AgCuH2O2 [P-4m2]; MACE-MPA-0 (machine-learned potential); lowest zone-centre optic mode frequency (negative when imaginary) -70.26 cm-1
RbMnTe2 [I-4m2], +3% biaxial strain in the (001) plane, other dimensions held; GGA-PBEsol (remark: doubtful); energy relative to the unstrained structure 9.766 meV per atom
Cd₄HgS₅ [Imm2, #44], under biaxial strain of +2% in the (001) plane; HSE06+D3(BJ); calculated band gap Eg 1.7 eV
C15 ZrZn2 [Fd-3m]; r2SCAN+SOC; DOS at the Fermi level 1.530 states/eV per atom; Voigt–Reuss–Hill shear modulus 59.59 GPa; VRH-averaged elastic modulus E 152.2 GPa; single-crystal elastic constant C11 194.1 GPa; single-crystal elastic constant C12 73.39 GPa; single-crystal elastic constant C44 59.09 GPa
WMoO₆ [Fm-3m, #225], [111] axis strained uniaxially by +1%; PET-OMat-S (machine-learned potential); average volume per atom 14 Å^3/atom
Ta₇Co₆ [R-3m, #166]; r²SCAN; average volume per atom 14 Å^3/atom
Sn₂SiGeS₄Se₄ [C2, #5]; r²SCAN; formation energy from the elements -0.5 eV atom⁻¹
CdHgZn₂S₄ [P3m1, #156]; GGA-PBE; bulk modulus K 58 GPa
Al7Ga2P3As6 [Cm], -3% uniaxial strain along [100]; GLLB-SC; electron effective mass 0.35 mₑ
LaNi₂Ge₂ [I4/mmm, #139]; GGA-PBEsol; average volume per atom 17 Å^3/atom
GaSb, sheet; DFT-LDA (remark: without LO-TO splitting); highest phonon wavenumber at q = 0 (without LO–TO splitting) 190 cm-1
Hg2SSe [P-4m2]; GGA-PBE (remark: doubtful); Voigt–Reuss–Hill shear modulus 13.53 GPa; VRH-averaged elastic modulus E 36.99 GPa; single-crystal elastic constant C11 70.41 GPa; single-crystal elastic constant C12 27.53 GPa; single-crystal elastic constant C13 41.31 GPa; single-crystal elastic constant C33 56.65 GPa
Hf₂N₂O [I4/mmm, #139]; GGA-PBEsol; calculated band gap Eg 1.8 eV
NaInSnO4 [Pmc21]; r²SCAN; crystal density 6.084 g/cc; average distance from each atom to its closest neighbor 2.107 Å; unit-cell edge length a 3.197 Å; unit cell dimension b 5.523 Å; lattice constant c 9.908 Å; average Na-site bond length (3 nearest neighbors) 2.262 Å
LuTaO₄ (lutetium orthotantalate) [I-4m2, #119]; r2SCAN+rVV10 (remark: doubtful: it includes the strain energy of another functional's geometry); formation energy from the elements -3.6 eV atom⁻¹
Zn₄Se₃S [Pm-3m, #221]; GGA-PBEsol; density of states N(E) averaged over approximately EF ± 0.2 eV 0.273 states/eV per atom